Simulation summary

We ran LDA on the (10-10) surface of NiAl2 in P-3m1 (12.0 Å film) and found that its E_surf is 1.35 J m-2.
We ran CHGNet 0.3.0 (machine-learned potential) on the (110) surface of rock-salt CrN in Fm-3m (7.2 Å film) (remark: not the ground state) and found that its E_surf is 0.78 J m-2.
We ran PBEsol on the (001) surface of TaW2 in Fmmm (20.2 Å film) and found that its E_surf is 3.49 J m-2.
When a (1 0 0) slab of In4AlP5 in I-4 (slab thickness = 13.9 Å) is calculated with PBE+D3(BJ) (remark: doubtful: it includes the strain energy of another functional's geometry), the E_surf is 1.09 J m-2.
When a (1 1 0) slab of RbAu in Pm-3m (slab thickness = 17.8 Å) is calculated with vdW-DF-C09, the E_surf is 0.39 J m-2.
When a (0 0 1) slab of cubic Ti2C (slab thickness = 6.4 Å) is calculated with PBEsol, the E_surf is 2.16 J m-2.
When the (110) surface of RuFe in Pm-3m (6.3 Å film) is calculated with PBE, the E_surf is 2.34 J m-2.
We ran MACE-MPA-0 (machine-learned potential) on a (1 0 0) slab of V3B4 in Immm (slab thickness = 5.9 Å) and found that its E_surf is 3.68 J m-2.
We ran PET-MAD-S 1.6 (machine-learned potential) on a (1 1 0) slab of CaF2-type CoSi2 (slab thickness = 9.4 Å) and found that its E_surf is 1.83 J m-2.
We ran PET-OMat-S (machine-learned potential) on a (0 1 0) slab of TiNbAl4 in Amm2 (slab thickness = 5.9 Å) and found that its E_surf is 1.87 J m-2.
We ran LDA on the (010) surface of SiO2 in Cc (13.2 Å film) (remark: doubtful: it includes the strain energy of another functional's geometry) and found that its E_surf is 1.96 J m-2. As measured, SiO2 (phase not stated) has a mean surface energy of 0.287 J/m² (surface free energy in vacuo).
We ran PBEsol on a (1 0 0) slab of Ru3Pt in Imm2 (slab thickness = 4.1 Å) and found that its E_surf is 3.12 J m-2.
When the (001) surface of Mo in Im-3m (15.8 Å film) is calculated with optB88-vdW (remark: doubtful: it includes the strain energy of another functional's geometry), the E_surf is 3.34 J m-2. Measurements on Mo (bcc, Im-3m) find a mean surface energy of 2.2 J/m².
We ran vdW-DF-cx on a (1 1 0) slab of ScAg2 in I4/mmm (slab thickness = 12.6 Å) (remark: doubtful: it includes the strain energy of another functional's geometry) and found that its E_surf is 1.49 J m-2.
We ran PBE on a (1 0 0) slab of Zr3Ga2 in P4/mbm (slab thickness = 10.9 Å) (remark: doubtful: it includes the strain energy of another functional's geometry) and found that its E_surf is 2.06 J m-2.
When a (0 1 0) slab of Li2TiO3 in Immm (slab thickness = 5.9 Å) is calculated with PBEsol, the E_surf is 0.97 J m-2.